* low-density a-InGaZnO4 (ρ = 5.24 g/cm³), Ga atom (bonded to 4 O at 1.84 to 1.86 Å), defect-free, quenched sample 4: r2SCAN (remark: such values missed their lab check; a learned potential made the glass) quadrupole interaction constant C_Q of the ⁷¹Ga nucleus 8.2 MHz, EFG asymmetry parameter η 0.38